DFT results

[DFT (r2SCAN)] Ag1 Mg1 Y4 Zn2 in R-3m, #166: formation energy = -0.29 eV per atom
[DFT (r2SCAN)] Ba1 Mg6 Sn6 in Immm, #71: formation energy = -0.21 eV per atom
[DFT (r2SCAN)] Fe5 Rh1 Ta6 in Immm, #71: formation energy = -0.11 eV per atom
[r2SCAN+rVV10] Ba2 Br1 F2 I1 in P4mm, #99: formation energy = -3.35 eV per atom
[DFT (r2SCAN)] ordered Ta1.5Nb1.5Pt in R32, #155: formation energy = -0.46 eV per atom
[r2SCAN+U+rVV10] I6 Sn1 Tl1 V1 in P312, #149: formation energy = -0.57 eV per atom
[DFT (r2SCAN)] Fe10 Sc1 Si2 in Immm, #71: formation energy = -0.19 eV per atom
[DFT (r2SCAN)] VFeIr2 in P4/mmm: formation energy = -0.40 eV per atom
[DFT (r2SCAN)] Sc8CoAl3 in P63mc: formation energy = -0.34 eV per atom
[DFT (r2SCAN)] Ca3 Ga2 La1 in Pmc2_1, #26: formation energy = -0.42 eV per atom
[DFT (r2SCAN)] La2NiPt4Si3 in P-4m2: formation energy = -1.05 eV per atom
[r2SCAN+rVV10] KCeZnSe3 in Cmcm: formation energy = -1.60 eV per atom
[r2SCAN+rVV10] Ba1 Se4 Ti1 Zn1 in P4/nbm, #125: formation energy = -1.46 eV per atom
[DFT (r2SCAN)] Ca3In12Sn in P4/mmm: formation energy = -0.28 eV per atom
[DFT (r2SCAN)] Cu5 Li8 O10 in Cm, #8: formation energy = -1.43 eV per atom
[r2SCAN+rVV10] Br2 H3 I1 in Cmc2_1, #36: formation energy = -0.17 eV per atom
[DFT (r2SCAN)] Al2 B2 Fe1 in P4/mbm, #127: formation energy = -0.13 eV per atom
[r2SCAN+U] Ni2 O10 P2 U1 in C2/m, #12: formation energy = -2.42 eV per atom
[DFT (r2SCAN)] TiTa3Mo4 in P4/mmm: formation energy = -0.15 eV per atom
[r2SCAN+rVV10] Au1 Ga1 Te2 in Pna2_1, #33: formation energy = -0.22 eV per atom
[DFT (r2SCAN)] TaNb5Pt2 in P-4m2: formation energy = -0.46 eV per atom
[DFT (r2SCAN)] Sc2MgH2 in I4/mmm: formation energy = -0.47 eV per atom
[r2SCAN+rVV10] Bi4 K1 S6 in Cmcm, #63: formation energy = -0.57 eV per atom
[DFT (r2SCAN)] Y6SbO12 in R-3: formation energy = -3.38 eV per atom